First-principles data

Q: What does PBE+D3(BJ) give for a sheet of AsP [C2] (2 layers)?
A: The ionization energy is 4.4 eV.